HSE06 hybrid DFT predicts that MgHgS2 [I-42d] has a computed least direct gap of 2.26 eV, a computed band gap with spin-orbit coupling of 2.25 eV, a density of 4.95 g/cm³ and an energy above competing phases of 13 meV/atom. HSE06 hybrid DFT predicts that AgBSe2 [I-42d] has a computed least direct gap of 2.65 eV, a computed band gap with spin-orbit coupling of 2.60 eV, a density of 6.02 g/cm³ and an energy above competing phases of 48 meV/atom. HSE06 hybrid DFT predicts that barium superoxide (Ba(O2)2) [P-1] has a computed least direct gap of 2.39 eV, a computed band gap with spin-orbit coupling of 2.37 eV, a density of 3.87 g/cm³ and an energy above competing phases of 70 meV/atom. HSE06 hybrid DFT predicts that KHo(CO3)2 [C2/c] (remark: 4f levels left out) has a computed least direct gap of 6.28 eV and a computed band gap with spin-orbit coupling of 6.26 eV.